First-principles data

Within ωB97X-D3(BJ), the ligand redistribution NbBr5(g) + AlH3(g) → NbHBr4(g) + AlH2Br(g) is found to have an entropy change of the reaction at 298 K and 1 bar of 27.2 J/(mol K) and a ΔZPE of reaction of 7.2 kJ mol⁻¹.
Within harmonic transition-state theory on RPBE//rev-vdW-DF2, the reaction Ta((CH3)3CN)(N(CH3)2)3* → Ta((CH3)3CN)(CH3NCH2)(N(CH3)2)2* + H* on N-terminated ε-TaN(10-11) is found to have a log10 of the rate constant of the forward reaction in s⁻¹ at 200 °C of 10.9, a log10 of the rate constant of the forward reaction in s⁻¹ at 300 °C of 11.3, a log10 of the rate constant of the forward reaction in s⁻¹ at 400 °C of 11.6, a log10 of the site-normalized backward rate constant in s⁻¹ at unit coverages, 300 °C of 1.9 and a log10 of the reactive uptake coefficient per gas-surface collision at T = 300 °C of -3.3.
Within r2SCAN + T-matrix and Boltzmann transport, Te on As's site in zinc-blende InAs in F-43m (charge +1, no free-carrier scattering, 1e20 defects/cm³) (remark: this method missed its lab check on dopants that give free carriers; the host's gap nearly or wholly closes in this functional) is found to have a mode-averaged phonon scattering rate at 0.5 THz due solely to defect-induced mass disorder of 0.014 ns⁻¹, a mode-averaged phonon scattering rate at 1 THz due solely to defect-induced mass disorder of 0.45 ns⁻¹, a mode-averaged phonon scattering rate at 1.5 THz due solely to defect-induced mass disorder of 6.2 ns⁻¹ and a mode-averaged phonon scattering rate at 2 THz due solely to defect-induced mass disorder of 2.7 ns⁻¹.
Within r2SCAN + a Boltzmann size-effect model, CaPd2P2 in No. 139 (single-crystalline, (101) top surface, in-plane current with I ⟂ [010], specularity parameter p = 0 at all surfaces) (remark: not checked against measurements; its bulk resistivity comes from a calculation that missed its lab check) is found to have a thin-film resistivity at 295 K and 5 nm thickness of 23.5 μΩ cm, a thin-film resistivity at 295 K and 10 nm thickness of 19.0 μΩ cm and a thin-film resistivity at 295 K and 20 nm thickness of 16.7 μΩ cm.
Within r2SCAN+rVV10, Ru(EtCp)2 adsorbed on amorphous Si2N2O with 1.7 NH2, 3.4 OH and 3.4 NH per nm² (molecular adsorption, coverage 0.85 nm⁻²) (remark: one small patch, and a learned potential made the glass; the surface is metastable, as it has a lower form) is found to have a net Bader charge of the adsorbate of 0.05 e and an adsorption-induced vacuum level shift of -0.55 eV.
The band of the O-H stretch of OH bonded to Hf (the 3rd highest in wavenumber of 3 such; one mode per cell) at the reacting site before the step Hf-O-H* + SiCl4 → Hf-O-SiCl3* + HCl (earlier: HfCl4 binds at O-H and loses Cl as HCl, then H2O replaces the grafted group's Cl with OH, releasing HCl (three times)) on α-cristobalite SiO2(101) with 4.9 single silanols per nm² (1.6 nm² cell) was studied in r2SCAN+rVV10, where its mean bond distance of the stretching bonds equals 0.962 Å and its longitudinal Cartesian force constant between the bonded atoms equals 49.6 eV/Å².
Within transition-state theory on HSE06-D3(BJ)//r2SCAN+rVV10, the reaction [C2H3O2]* + WCl5 → Cl* + [C2H3O2]WCl4* at a full inhibitor layer of acetic acid (bound by AcOH + OH* → C2H3O2* + H2O; 5.4 per nm²) on amorphous Al2O3 surface with an OH density of 7.2 nm⁻² (1.11 nm² surface unit cell, gas-phase pressure of 10 Pa) (remark: not checked against measurements; from a constrained structure, not a true saddle; one patch of a glass that a learned potential made; other bonds change too; the reference layer relaxed to a lower form; the slab has a lower form; with estimated vibrations) is found to have a log10 of the reverse rate constant in s⁻¹ at 400 °C of 3.0.
Within scalar-relativistic Hartree-Fock, a single gas-phase pair of neutral Ga and Au atoms (most stable electronic state found within the spin-unrestricted approach) (remark: unlike r2SCAN's) is found to have a twice the total spin projection (2S_z) at 1.3 Å of 2.
Within r2SCAN, an In atom (bonded to 4 O; to 5 O without the defect; 2.46 Å from the defect) at an O vacancy holding one H (charge -1; as H on metal; the missing O was bonded to 3 In and 1 Zn; nearest metals In at 1.7 Å, In at 2.1 Å, In at 2.5 Å, In at 2.7 Å and Zn at 3.7 Å) in amorphous oxide with a metal composition of In:Ga:Zn = 3:1:2 (remark: not checked against measurements; a learned potential made the glass; it may ionize in a larger cell; metals trap two of the electrons, and in HSE06 such forms are almost never as stable as charge +1; without the cell's charged background, about 0.2 eV higher per unit of positive charge; with the core hole its sign may differ) is found to have an In 1s XPS binding energy shift (initial-state approximation) referenced to the mean of all In sites in the defect-free film of -0.05 eV and a change in the atom's initial-state In 1s binding energy on introducing the defect of 0.05 eV.
Within RPBE//rev-vdW-DF2, decomposition of adsorbed CCCHO to adsorbed HCO and adsorbed C2 on the Mo(111) surface (remark: not checked against measurements) is found to have a ΔE_rxn (species adsorbed separately) of -0.03 eV.
substoichiometric polar Pca2_1 HfO2 with uncompensated oxygen vacancies occupying 1.56% of the O sublattice ((001) film at -2% biaxial strain, Hf32O63 cell, uniform polarization reversal through the tetragonal structure) was studied in PBEsol (remark: not checked against measurements), where its barrier height for polarization switching equals 79.5 meV per formula unit, its total energy change on polarization reversal with the dopant configuration frozen equals 0.1 meV per formula unit and its Ps along c (ΔP/2) equals 60.8 μC/cm2.
Dichlorobis(cyclopentadienyl)hafnium adsorbed on a full inhibitor layer of acetic acid (bound by AcOH + NH2* → C2H3O2* + NH3; 4.3 per nm²) on a-Si3N4 with 4.3 NH2/nm² and 4.3 NH/nm² (1.16 nm² surface unit cell, gas-phase pressure of 10 Pa) was studied in transition-state theory on ωB97M-V//r2SCAN+rVV10 (remark: not checked against measurements; one patch of a glass that a learned potential made; the slab has a lower form; with estimated vibrations), where its log₁₀ of the equilibrium fractional surface coverage of the undissociated molecule at 250 °C, reactions excluded equals -4.2.
a single gas-phase pair of neutral Ba and Re atoms (energies in the center-of-mass system, collision at zero impact parameter, lowest state found) was studied in scalar-relativistic MP2 (remark: not checked against measurements; lacks spin-orbit coupling, which matters here; far from CCSD(T), as second order isn't enough), where its classical turning point at 3 eV equals 1.921 Å and its classical turning point at 10 eV equals 1.730 Å.
Within RPBE//rev-vdW-DF2, the surface reaction RhCl(CO)2(ads) + H(ads) → Rh(CO)2(ads) + HCl(ads) on Rh(111) (remark: no saddle, and the path may rise further) is found to have a ΔE_max of the proposed path vs. separately adsorbed reactants of 1.36 eV.
bond breaking in a free SI molecule to give neutral S and I atoms was studied in CCSD(T)//ωB97X-D3(BJ) (remark: not checked against measurements), where its ΔE_diss(0 K) equals 2.10 eV.
Within r2SCAN on r2SCAN+rVV10 geometries, a Ge atom (bonded to 3 Cu of the surface) of reacted GeCl2 (split into Ge (on Cu) and 2 × Cl (on Cu)) on uncovered (111) face of copper (adsorption density 1.14 nm⁻²) (remark: other products may be lower) is found to have a ground-state q_Bader(Ge) of 0.19 e, a Bader charge of Ge with the core hole (hole charge included) of -0.13 e and a ΔN_Bader of the adsorbate (core-hole state minus ground state, overestimates charge transfer) of 1.31.
Within CCSD(T)//ωB97X-D3(BJ), the gas-phase ion-pair dissociation e⁻ + IrH2F → IrH2⁺ + F⁻ + e⁻ (remark: not checked against measurements) is found to have a thermodynamic threshold energy at 0 K of 9.44 eV.
Within HSE06, polar orthorhombic Hf0.5Zr0.5O2 doped with 6.25% Sc (cation-site basis) with both compensating (1.56%) and uncompensated (3.12%) vacancies on the O sites (0 GPa, Hf15Zr15Sc2O61 quasirandom supercell, single configuration) (remark: not checked against measurements) is found to have a Hill average of the bulk modulus, KH of 204 GPa and a G_VRH of 102 GPa.
Within r2SCAN, an In atom (bonded to 6 O at 2.10 to 2.35 Å) in amorphous oxide with a metal composition of In:Ga:Zn = 4:1:1 (sample 3, generated by quenching, no defect introduced) (remark: such values missed their lab check, which had only other elements; a learned potential made the glass) is found to have a C_Q (e²qQ/h) of ¹¹⁵In of 161 MHz and an EFG asymmetry parameter η of 0.83.
dissociation of adsorbed cyclo[CH2CH2CH2CH2CH2CH] into cyclo[CH2CH2CH2CH2CHCH]* and H* on Ru(0001) was studied in harmonic transition-state theory on rev-vdW-DF2 (remark: this method missed its lab check on barriers), where its log10 of the rate constant of the forward reaction in s⁻¹ at 200 °C equals 10.9, its log10 of the rate constant of the forward reaction in s⁻¹ at 300 °C equals 11.3, its log10 of the rate constant of the forward reaction in s⁻¹ at 400 °C equals 11.6 and its log10 of the site-normalized backward rate constant in s⁻¹ at unit coverages, 300 °C equals 6.1.
gaseous AlMe(vinyl)⁺ (singlet, cation of: methyl(vinyl)aluminium) was studied in ωB97X-D3(BJ), where its min. Al-C distance (centre to ligand) equals 1.887 Å, its maximum centre-to-ligand Al–C distance equals 1.905 Å and its carbon–aluminum–carbon angle equals 178 °.
the cleavage of the Si–O bond by H2SO4 in water for the Si(OH)2F-OSi(OH)3 cluster model of SiO2 (associative route in 1 M pre-associated etchant with 3 extra explicit solvent waters) was studied in ωB97M-V/SMD//B3LYP-D4 (remark: this method missed its lab check; in ωB97M-V/SMD it lies below a neighboring minimum, so is no barrier from that side), where its ΔG_TS1 referenced to the separate reactants (Si–O bond making and H transfer, T = 25 °C) equals 40.7 kJ mol⁻¹.
gaseous Ti(SH)3 (name: tris(sulfanyl)titanium) was studied in ωB97M-V//ωB97X-D3(BJ), where its Ti 3d contribution to the orbital from which the electron is removed in vertical ionisation equals 81 %, its Ti 4s contribution to the orbital from which the electron is removed in vertical ionisation equals 9 %, its fraction of the vertically ionized orbital outside the occupied free-atom shells equals 5 % and its hole-orbital RMS radius (vertical ionisation) equals 1.2 Å.
Within r2SCAN+rVV10, H2 adsorbed on H-terminated Si(100)-(2×1) with one H per dimer atom (molecular adsorption, coverage 0.85 nm⁻²) is found to have a net Bader charge of the adsorbate of -0.01 e and an adsorption-induced vacuum level shift of 0.00 eV.
Oxygen trapped by the nitrogen vacancy in ditantalum nitride in No. 162 (lowest-energy N site, O coordinated to 6 Ta) was studied in RPBE on rescaled r2SCAN geometries (remark: not checked against measurements), where its binding energy of interstitial oxygen to the vacancy excluding ZPE (positive for attraction) equals 1.77 eV and its Eb(O–vacancy) for interstitial O (positive = bound, incl. r²SCAN ZPE) equals 1.77 eV.
One H2 molecule in amorphous InGaZnO4 was studied in rev-vdW-DF2 on r2SCAN+rVV10 geometries (remark: not checked against measurements; a learned potential made the glass; for the intact gas, which may also react with the glass; in some cells a lower path may be missing, or the gas reacts beyond the saddle), where its energy barrier for permeation from the gas phase to the highest saddle point on the most favourable path through the glass, median across 5 simulation cells equals 1.76 eV.
the aqueous cleavage of the Si-N bond of Si(NHSiH3)3-NH2 (a cluster model of silicon nitride) by H2O2 (keeping its O-O bond) (extra explicit waters: 3, etchant: 1 M, mechanism: associative) was studied in PBE0-D3(BJ)/SMD//B3LYP-D4 (remark: this method missed its lab check; ωB97M-V's Si-N barriers are far below those from measured etch rates), where its overall free-energy barrier ΔG‡ (25 °C, largest climb from the reactants or any earlier minimum) equals 54.1 kJ mol⁻¹ and its log10 of the pseudo-first-order Eyring rate constant per bond in s⁻¹ at 25 °C and 1 mol/L etchant equals 3.3.
Within rev-vdW-DF2, CH3C(CH)CH3 adsorbed on Ir(111) (remark: this method missed its lab check; some starts fell apart, so it may be short-lived) is found to have a formation energy with CH4(g) and H2(g) as reference states of 2.26 eV.
Within PBE0-D3(BJ)//ωB97X-D3(BJ), gaseous B(CF3)3 (name: tris(trifluoromethyl)borane) (remark: not checked against measurements) is found to have an electron affinity at the fixed neutral geometry of 2.23 eV, an EA_ad of 2.71 eV and an E(neutral) − E(anion) at the anion's equilibrium geometry of 3.25 eV.
Within r2SCAN, HfO2 in space group Pca2₁ (No. 29) (biaxial strain +2% in the (111) film plane, domain-wall-free polarization switching through the t-phase) (remark: the same calculation in r2SCAN+rVV10 missed its lab check; the tetragonal structure is no minimum here, so the path may pass by others; real films switch at far lower fields) is found to have an ideal coercive field from the steepest point of the switching energy profile, forward of 14.7 MV/cm and an Ec (intrinsic, max. path slope, backward) of 14.6 MV/cm.
Within r2SCAN, the threading mixed (a+c) dislocation in ZnO in P63mc (Burgers vector 1/3⟨11-23⟩, line along [0001], glide plane (1-100), core structure: 5/7 ring, dipole array with cores 18 Å apart) (remark: not checked against measurements) is found to have a dislocation core energy with the core cutoff radius set to b of 1.131 eV/Å, a line energy of the dislocation, sum of core energy and elastic strain energy of 1.754 eV/Å, a prelogarithmic factor Kb²/4π of 0.862 eV/Å and a dislocation formation volume per unit length of -5.0 Å³/Å.
An I atom (bonded to Si, and to Co of the surface) of intact adsorbed SiH2I2 on pristine CoSi2(111) terminated by a complete Si–Co–Si triple layer (adsorption density 0.91 nm⁻²) was studied in r2SCAN ΔSCF on r2SCAN+rVV10 geometries (remark: its lab check passed, but had no case like this; at best metastable, as a reacted form is lower), where its BE(I 3d5/2) relative to the Fermi edge with single-line experimental calibration equals 620.46 eV.